Crystal, Space group, System, expt., Method, Remark, Result
Sn3Ag4In5, "Cm, monoclinic", -, -, PBE, -, N(E) within ~0.4 eV of EF 0.393 states/eV per atom
wurtzite gallium arsenide, "P63mc, hexagonal", "(10-10)-oriented surface, slab thickness = 6.9 Å", GaAs (F-43m): ionisation energy = 5.5 eV (photoemission threshold), revPBE+D3(BJ), -, valence band maximum below the vacuum level 4.82 eV
MgHg2S2Se, "P3m1, trigonal", "(11-20)-oriented surface, slab thickness = 4.2 Å", -, HSE06, -, calculated minimum direct band gap 3.321 eV
CdMnTe2, "P3m1, trigonal", -, -, PBE+U, not the ground state, directionally averaged hole effective mass (harmonic mean) 0.213 m₀; max. atomic spin moment ms 4.507 μ_B
ordered W0.5Mo0.5, "Cmmm, orthorhombic", "Nb atom occupying a Mo lattice site, 6.25% Nb substitution", -, PBEsol, -, lattice parameter a 3.143 Å; lattice constant b 4.450 Å; lattice parameter c 4.448 Å; mean dopant-site bond length (CN = 8) 2.740 Å; volume change per atom 0.391 %
ordered In0.75Ga0.25N, "Cm, monoclinic", "(010)-oriented surface, slab thickness = 5.2 Å", -, PBEsol, -, E_vac − E_CBM 4.82 eV
PbSnSSe, "R3m, rhombohedral", "(11-20)-oriented surface, slab thickness = 4.2 Å", -, PBE0@PBE, -, calculated minimum direct band gap 2.701 eV
In3PAsSb, "Imm2, orthorhombic", "(010)-oriented surface, slab thickness = 8.7 Å", -, PW91, doubtful: it includes the strain energy of another functional's geometry, surface energy γ 0.41 J/m²